Computed values

- Mn3Ir4Ga (Pmmm, No. 47), (001)-plane biaxial strain: -2.4%: TASK net magnetic moment μ 1.43 μ_B/atom
- Mn2Ni3 (R-3m, No. 166), (10-10)-plane biaxial strain: -3.6%: GGA-PBEsol (remark: doubtful) net magnetic moment μ 0.22 μ_B/atom
- Pt2PdNi3 (P3m1): rMS-RPBEl net magnetic moment μ 0.57 μ_B/atom
- FePt3Pd12 (P4/mmm, No. 123), at 2.5 gigapascals: GGA-PBEsol net magnetic moment μ 0.35 μ_B/atom
- IrSeSO8 (Cm, No. 8): rev-vdW-DF2 net magnetic moment μ 0.09 μ_B/atom
- Mn2FeCoC4 (I-4, No. 82), with the lattice vectors of Mn2FeCoN4: r2SCAN meta-GGA net magnetic moment μ 0.18 μ_B/atom
- Fe5PtCoNi3 (P4mm, No. 99), +1.6% (001) biaxial strain, out-of-plane dimension fixed: GGA-PBEsol net magnetic moment μ 1.72 μ_B/atom
- Co2PtNi (Amm2, No. 38), (100)-plane biaxial strain: -1.5%: SOGGA net magnetic moment μ 1.14 μ_B/atom
- BaAg2MnSe4 (I222, No. 23), with the lattice vectors of BaAg2MnS4: GGA-PBEsol net magnetic moment μ 0.40 μ_B/atom
- Na2MnI6 (Fm-3m, No. 225): HSEsol net magnetic moment μ 0.34 μ_B/atom
- TiVSn2S8 (P-3m1): PBEsol+SOC net magnetic moment μ 0.08 μ_B/atom
- Mn4Pt2CuAg (C222, No. 21), (001)-plane biaxial strain: +1%: HSE06 hybrid DFT (remark: doubtful: the result may have an error that comes from the set-up or the analysis) net magnetic moment μ 0.02 μ_B/atom